DFT results

1. ordered In0.75Ga0.25 (Cmmm), P = 4 GPa: PBEsol distance from indium to the furthest atom in its first coordination sphere 3.286 Å, dilatation ΔV/V -6.787 %
2. B2NAs (Amm2): rVV10 E_form 0.1 eV per atom
3. Hg6Cr (Fm-3m): WC DOS near EF (about ±0.2 eV) 0.540 states/eV per atom, spin polarization near EF 17.82 %, largest atomic spin magnetic moment 3.796 Bohr magnetons
4. V2NbTaO10 (P4): PBE (remark: doubtful: it includes the strain energy of another functional's geometry) E_form -2.6 eV per atom
5. Ga4CdMgO8 (F-43m), biaxial ε∥ = +1%, (001) plane: HSE06@PBE calculated bandgap 3.5 eV
6. ordered Ga0.875In0.125N (Cmmm), cell parameters taken from Sc7InN8: PBE DOS near EF (about ±0.4 eV) 0.098 states/eV per atom
7. Al2InP3 (P3m1): PBE mean atomic volume 23 Å³ per atom
8. CeRbOSe (Pmm2), biaxial ε∥ = +1.2%, (001) plane: SevenNet-l3i5 (machine-learned potential) energy relative to the unstrained structure 1.598 meV per atom, average in-plane stress (σxx + σyy)/2 (tensile > 0) 0.639 GPa